1. HgZnI4 (space group P2_1/m): derived from a calculation of effective masses (r²SCAN on HSE06+D3's structure, without spin-orbit coupling) average in-plane hole effective mass (r2SCAN) 0.89 mₑ
2. MgSnSb2Br4 (space group P3m1): derived from a calculation of effective masses (r²SCAN on HSE06+D3's structure, without spin-orbit coupling) average in-plane hole effective mass (r2SCAN) 0.30 mₑ
3. ZnHfSe3 (space group Cmc2_1): derived from a calculation of effective masses (r²SCAN on HSE06+D3's structure, without spin-orbit coupling) average in-plane hole effective mass (r2SCAN) 1.19 mₑ
4. InSb2Se4Br (space group C2/m): derived from a calculation of effective masses (r²SCAN on HSE06+D3's structure, without spin-orbit coupling) average in-plane hole effective mass (r2SCAN) 0.47 mₑ
5. WMo2Te6 (space group P-6m2): derived from a calculation of effective masses (r²SCAN on HSE06+D3's structure, without spin-orbit coupling) average in-plane hole effective mass (r2SCAN) 0.51 mₑ
6. Si4CH3Cl (space group P3): derived from a calculation of effective masses (r²SCAN on HSE06+D3's structure, without spin-orbit coupling) average in-plane hole effective mass (r2SCAN) 0.45 mₑ
7. BiSCl (bismuth sulfide chloride) (space group Pmmn): derived from a calculation of effective masses (r²SCAN on HSE06+D3's structure, without spin-orbit coupling) average in-plane hole effective mass (r2SCAN) 0.79 mₑ
8. GaGeS (space group R-3m): derived from a calculation of effective masses (r²SCAN on HSE06+D3's structure, without spin-orbit coupling) average in-plane hole effective mass (r2SCAN) 0.26 mₑ
9. HfNI (hafnium nitride iodide) (space group Pmmn): derived from a calculation of effective masses (r²SCAN on HSE06+D3's structure, without spin-orbit coupling) average in-plane hole effective mass (r2SCAN) 0.31 mₑ